CeS, (110)-oriented film, ca. 10 Å thick by DFT-PBE => E_vac − EF 2.43 eV